Calculated properties

HSE06 hybrid DFT gives hexagonal NbMoB4 (space group P6/mmm, hexagonal) (m/n superlattice, m = 2, n = 2) a computed band-gap energy of 0.00 eV.
HSE06 hybrid DFT predicts that cubic HfFeIrGa (space group F-43m, cubic) has a computed band-gap energy of 1.12 eV.